DFT results

YSn (Cmcm)
functional: r2SCAN-L
remark: doubtful: it includes the strain energy of another functional's geometry
formation energy per atom: -0.78 eV atom⁻¹

ordered Sn0.5Ge0.5Se0.25S0.25Te0.5 (Pc), superlattice period 2 + 2
functional: HSE06
formation energy per atom: -0.20 eV atom⁻¹